crystal; space group; system; method; remark; result
beta-MoSi2; P6222; As on Si's site; r²SCAN with HSE06 band edges + a hydrogenic model with r²SCAN's band mass; "an unsure finite-size correction; this method missed its lab check"; "donor level (+1/0) above E_v 0.54 eV; donor level (+1/0) below E_c 0.00 eV"
gas-phase reaction Al(CH3CH(CH2)CH3)I2 → Al(CH3)I2 + CH3CHCH2; -; -; optB88-vdW//PBE0-D3(BJ); not checked against measurements; heat of reaction, ΔH, at 298 K 74.6 kJ mol⁻¹
Si(001)-(2×1)-H surface with SB steps (rebonded); -; "reaction SiCl4(g) + H* → SiCl3* + HCl(g) (exchange with a surface group; the two bonds swap partners) at a surface Si atom that is rebonded to a step, surface cell area 4.73 nm²"; RPBE//r²SCAN+rVV10; "not checked against measurements; a lower path may exist"; "forward reaction barrier from the adsorbed state 2.28 eV; transition state energy with respect to the isolated reactants 2.54 eV; reverse activation energy from the adsorbed products 1.59 eV; max(E_j − E_i) over all states i and later states j of the reaction path, including the desorbed state 2.54 eV"
substitutional S on the Al site at the NiAl(110)/Ru(0001) coincidence interface; -; one impurity atom per 0.93 nm², near-coincidence match of 8:15 surface cells, in-plane rotation 30°, misfit accommodated by straining the ruthenium -0.2% and -2.2%; RPBE; "not checked against measurements; an idealized interface, with no sites tried inside the Ru"; E_seg,min (from a substitutional site in bulk NiAl, negative if bound) -0.73 eV
amorphous oxide with a metal composition of In:Ga:Zn = 5:1:6; -; "Ga atom (bonded to 4 O; 2.88 Å from the defect) at an O vacancy holding one H (charge +1; as H on metal; the missing O was bonded to 1 In, 1 Ga and 2 Zn; nearest metals Zn at 1.9 Å, In at 2.0 Å, Ga at 2.9 Å, Zn at 3.5 Å and Zn at 3.6 Å)"; r2SCAN; "not checked against measurements; a learned potential made the glass; includes a lasting rearrangement of the glass; without the cell's charged background, about 0.2 eV higher per unit of positive charge; with the core hole its sign may differ"; "initial-state chemical shift of the Ga 1s binding energy from its mean in the defect-free film 0.04 eV; initial-state ΔBE(Ga 1s) vs. the same atom without the defect 0.21 eV"
hydroxylated (001) face of monoclinic-phase HfO2 bearing 7.6 bridging OH groups per square nanometer; -; "surface O atom (bonded to 2 Hf, and to Mo of the adsorbate; 0.9 Å below the adsorbate-free surface's top heavy atom) beside the adsorbed product of the step O-H* + MoO2Cl2 → O-MoO2Cl* + HCl, adsorbed at a surface density of 0.95 × 10¹⁴ per cm²"; HSE06 ΔSCF on r²SCAN+rVV10 geometries; "its lab check passed, but had no case like this; the product may have lower forms"; "O 1s core-level binding energy (CLBE, from the surface's pre-adsorption vacuum level, aligned to one measured peak) 534.76 eV; ΔE_B(O 1s) relative to the substrate line -0.55 eV"
gas-phase proton-transfer reaction SiHCl3 + H2O2 → SiHCl2OOH + HCl; -; -; PW6B95-D3(BJ)//ωB97X-D3(BJ); the same calculation in ωB97M-V missed its lab check on activation energies; activation enthalpy at 298 K relative to the separated reactants on the singlet surface 79.9 kJ mol⁻¹
gaseous Hf(OiPr)2; -; name: diisopropoxohafnium; binary-encounter-Bethe (BEB) theory on Hartree-Fock orbitals with an ωB97M-V threshold; "not checked against measurements; Hartree-Fock's electronic state may differ from DFT's"; "total electron-impact ionization cross section at 8 eV 0.833 Å²; total electron-impact ionization cross section at 10 eV 1.86 Å²; total electron-impact ionization cross section at 12 eV 2.68 Å²; total electron-impact ionization cross section at 15 eV 4.60 Å²; total electron-impact ionization cross section at 20 eV 9.32 Å²; total electron-impact ionization cross section at 30 eV 16.3 Å²"
α-cristobalite SiO2(101) with 4.9 single silanols per nm²; -; reaction O-H* + HfCp(NMe2)3 → O-Hf(NMe2)3* + CpH (first ligand exchange), 1.63 nm² cell; r²SCAN+rVV10; -; "d(H–C) at the TS (bond formed) 1.38 angstrom; d(Hf–O) at the TS (bond formed) 2.22 angstrom; R(O-H) in the transition-state geometry, bond broken 1.28 angstrom; TS bond length r(Hf–C), shortest of 5 bonds broken in the reaction 2.63 angstrom; TS bond length r(Hf–C), longest of 5 bonds broken in the reaction 3.58 angstrom; minimum possible magnitude of the imaginary frequency at the saddle point 975 cm-1"
[CrF(H2O)5]⁺ in aqueous solution; -; high-spin octahedral, S = 2; ωB97M-V/SMD//B3LYP-D4 with no outer waters; -; "Wiberg index for the chromium–fluorine bond 0.41; minimum chromium–water Wiberg bond index 0.10; greatest Cr–O_w Wiberg index among the water ligands 0.23"
the gas-phase reaction La(nPr)3 → LaH(nPr)2 + propene; -; -; CCSD(T)//PBE0-D3(BJ); not checked against measurements; ΔrH(298 K) 111.6 kJ mol⁻¹
gaseous SeMeCl; -; name: chloro(methyl)selenium; ωB97M-V without VV10//ωB97X-D3(BJ); not checked against measurements; mean static electronic polarizability volume α′ 8.47 Å³
reaction CNH2* → NH2* + C* on N-terminated ε-TaN(10-11); -; -; RPBE//rev-vdW-DF2; not checked against measurements; Δ_rE for separately adsorbed species -0.61 eV
single O atom adsorbed on free-standing puckered GeSe monolayer; -; -; r²SCAN+rVV10+SOC; "the same atoms are lower as another defect; one charge is never the lowest in HSE06 (negative U); such values missed their lab check"; "acceptor level (0/-1) above E_v 1.18 eV; acceptor level (0/-1) below E_c 0.39 eV; position of the 0/-1 defect transition level relative to E_vac -3.79 eV"
gaseous butanol (BuOH); -; "C atom (bonded to 2 H and 2 C; C-C 1.52 Å), isolated molecule"; r²SCAN ΔSCF on r²SCAN+rVV10 geometries; -; "vacuum-referenced C 1s core-level binding energy calibrated against one experimental peak 290.39 eV; ΔE_B(C 1s) relative to C bound to 4 H in CH4(g) -0.45 eV; initial-state component of the C 1s binding energy shift with respect to C coordinated by 4 H atoms in gaseous CH4 0.27 eV; final-state component ΔE_final of the C 1s shift from C bonded to 4 H in CH4 gas -0.72 eV"
Si(CH3)2(OH)_ads on molybdenum (110); -; -; r²SCAN+rVV10//rev-vdW-DF2; the same calculation in rev-vdW-DF2 missed its lab check; E_f (vs. CH4(g), SiH4(g), H2O(g), H2(g)) -2.11 eV
gold; -; interstitial hydrogen (H(i)) diffusion, path: the lowest for long-range travel; RPBE; -; migration energy 0.14 eV
hexagonal silicon carbide; P63mc; carbon substituting for silicon at a (0001) quadruple Shockley-type stacking fault, (4,4) in Zhdanov notation,, polytype: 4H, Zhdanov order: towards the Si face, charge: 0, reference: same defect at the cubic site in bulk; HSE06 on r²SCAN geometries (VASP); not checked against measurements; "segregation energy E_seg (negative if favourable) in locally hexagonal stacking, 0.9 Å from the fault centre on the anion-face side 0.036 eV; site energy at 1.6 Å from the fault center toward the cation face (cubic stacking) -0.013 eV"
free-standing (110) film of 5 cation layers cut from zinc blende (F-43m) GaN; -; indices based on a 4.5 × 4.5 × 4.5 Å unit cell, bare surfaces; r²SCAN+rVV10; this method missed its lab check; "cation interlayer relaxation Δd_1,2 vs. bulk (counted from the surface inward, top and bottom averaged) -15.2 %; cation interlayer relaxation Δd_2,3 vs. bulk (counted from the surface inward, top and bottom averaged) 2.6 %"
clean Cu(111); -; reaction SiH2I2 → SiH2I* + I*, 0.88 nm² surface unit cell; rev-vdW-DF2//r²SCAN+rVV10; not checked against measurements; adsorbed-product state energy with respect to the isolated reactants -2.06 eV
unimolecular decomposition of VO2(OH)(g) to VO(OH)(g) and O(g); -; -; ωB97M-V//ωB97X-D3(BJ); "not checked against measurements; unsure, as CCSD(T) disagrees"; bond dissociation energy at 0 K 5.25 eV
orthorhombic rhodium silicide; Pnma; isolated [100] nanowire with a diameter of 0.43 nm, made, Rh3Si3 per period, 6 atoms in total; PBEsol + non-self-consistent spin-orbit coupling on rescaled r²SCAN geometries; partly reconstructed from the ideal cut; electronic density of states at the Fermi energy, N(E_F) 0.289 states/(eV atom)
gaseous SiF2(OSiH3)⁻; -; singlet, anion of: difluoro(siloxo)silicon; ωB97X-D3(BJ); -; "Hirshfeld atomic charge of central Si 0.00 e; min. signed Hirshfeld charge on one F atom -0.30 e; most positive Hirshfeld charge on a single F atom -0.28 e; Hirshfeld charge on the siloxo ligand -0.42 e"
product complex of the gas-phase silylation MoO2(acac)2 + Si2H6 → MoO2(SiH3)(acac) + SiH3OC(CH3)(CHC(CH3)(O)); -; "singlet; acac: acetylacetonate"; PW6B95-D3(BJ)//ωB97X-D3(BJ); not checked against measurements; H_rel (298 K, separated reactants as zero) 2.6 kJ mol⁻¹
neutral N atom interacting with a neutral Si atom in vacuum; -; lowest-energy state found, separate α and β spatial orbitals; scalar-relativistic r²SCAN; -; "number of excess majority-spin electrons at a distance of 0.1 Å 3; number of excess majority-spin electrons at a distance of 0.125 Å 1; number of excess majority-spin electrons at a distance of 0.2 Å 1; number of excess majority-spin electrons at a distance of 0.25 Å 1; number of excess majority-spin electrons at a distance of 0.3 Å 1; number of excess majority-spin electrons at a distance of 0.35 Å 1"
bare Ru(0001); -; "reaction Ru(EtCp)2 → C14H17Ru* + H* (by C-H scission; Ru(EtCp)2 = bis(ethylcyclopentadienyl)ruthenium) at a full inhibitor layer of diethyl disulfide (bound by Et2S2 → 2 C2H5S*; 2.5 per nm²), less one molecule per cell,, 1.57 nm² cell"; r²SCAN+rVV10; -; "reacting C···H separation at the transition state 1.50 angstrom; reacting H···Ru separation at the transition state 2.08 angstrom; reacting C···Ru separation at the transition state 2.17 angstrom"
non-crystalline InGaZnO4; -; "hydroxyl's O at interstitial H (charge -1; with two electrons trapped on metals)"; LAK on r²SCAN geometries; "such values missed their lab check; a learned potential made the glass; some sites may ionize in a larger cell; some sites aren't minima in HSE06; most sites include a lasting rearrangement of the glass; most sites are probably less stable than at charge +1"; "mean magnitude of the ¹⁷O quadrupolar coupling constant C_Q over 63 sites 5.84 MHz; ¹⁷O NMR quadrupolar coupling magnitude abs(C_Q), lowest of 63 sites 4.08 MHz; upper end of the range of ¹⁷O C_Q magnitudes across 63 sites 7.77 MHz; ¹⁷O C_Q magnitude std. dev. (1σ, 63 sites) 0.82 MHz; size of the quadrupole coupling C_Q of ¹⁷O (mean over the 4 sites where it's bonded to 2 Ga) 6.03 MHz; site-averaged magnitude of C_Q for ¹⁷O coordinated to 2 Ga and 1 Zn (3 sites) 5.53 MHz"
free-standing (101) slab of tetragonal (P42/nmc) HfO2 with 6 cation layers; -; bare slab, Nd-doped in the central layers, 2 Hf replaced and 1 O removed per 45 Å² cell, indexed to a 3.6 × 3.6 × 5.2 Å cell; one-shot HSE06 on r²SCAN+rVV10 orbitals and geometries; "not checked against measurements; includes the doped film's leaving its phase"; solution energy (taking up hexagonal Nd2O3 and giving off monoclinic HfO2) -0.858 eV per Nd
single Mo atom on free-standing pristine h-BN monolayer; -; -; HSE06+rVV10 on r²SCAN+rVV10 geometries; "not checked against measurements; assumes that the spin changes freely"; ΔE‡ for passage through the sheet, relative to the landing site 6.11 eV
gas-phase ion-pair formation e⁻ + nBu → CH3CH2CH2CH⁺ (rearranged) + H⁻ + e⁻; -; parent molecule: butyl radical; PBE0-D3(BJ)//ωB97X-D3(BJ); not checked against measurements; 0 K thermochemical limit for the reaction 10.12 eV
α-TeO2; P41212; Ge on Te's site; G0W0 from r²SCAN + r²SCAN relaxation energies; "the host's gap may be too narrow; not converged with the cell's size; not checked against measurements"; transition level (0/-2) above E_v 2.79 eV
TiH(CH3)Cl2* dissociation to Ti(CH3)Cl2* + H* on the (110) face of the γ phase of TiAl, Al-terminated; -; -; harmonic transition-state theory on r²SCAN+rVV10//rev-vdW-DF2; "the same calculation in rev-vdW-DF2 missed its lab check on barriers; the energy of spin polarization is rev-vdW-DF2's; the slab's lower magnetic state isn't used"; log10 k_b (s⁻¹ per site, unit coverages) at 300 °C 9.1